Computed values

Formula, Symmetry, Case, Functional, Result
HfSi5N8, I-4, +0.8% uniaxial strain along [001], PBEsol, lattice constant a 6.655 Å; lattice constant c 6.637 Å; density 4.870 g/cm³; mean distance to the nearest neighbour 1.759 Å; shortest distance from N to its first shell of neighbours 1.711 Å; longest distance from N to its first shell of neighbours 1.810 Å
titanium vanadium oxide (TiVO4), "P21/c, No. 14", -1.6% uniaxial strain along [100], PBE, lattice constant a 5.369 Å; lattice constant b 4.660 Å; lattice constant c 5.426 Å; density 4.382 g/cm³; mean distance to the nearest neighbour 1.924 Å; shortest distance from O to its first shell of neighbours 1.909 Å